Simulation summary

| Formula | Symmetry | Method | Highest zone-centre vibration of the computed cell [cm⁻¹] | Energy of mixing from GaS and GaSe in the R-3m structure [meV/atom] |
|---|---|---|---|---|
| ordered GaSe0.5S0.5 | No. 1 | PET-OMat-S+D3(BJ) (machine-learned potential) | 331.4 | 4.229 |